Computed values

crystal, case, functional, remark, "lowest segregation energy, referenced to a substitutional site in bulk Cu (negative values favour segregation) [eV]"
Re at the Σ5 (310)[001] symmetric tilt grain boundary in fcc Cu, one solute atom per 0.81 nm², RPBE, the same calculation in r2SCAN missed its lab check, -0.15